DFT results

[r²SCAN] CrMnSr2AsO3 (No. 129): net spin moment = 0.00 μ_B/atom
[r²SCAN] Tc4Al6Sm6Sr9O35 (No. 71) (remark: 4f moments left out): net spin moment = 0.00 μ_B/atom
[r²SCAN+U] Cu3Y2O6 (No. 191): ΔHf = -1.50 eV/atom
[r²SCAN+U] MnSrSi2O6 (No. 15): net spin moment = 0.00 μ_B/atom